- MnBeSe₂ (P-4m2): hybrid DFT (HSE06) (remark: doubtful: the cell and its end members may not have kept one structure) formation energy referenced to the F-43m phases of BeSe and MnSe 63.14 meV atom⁻¹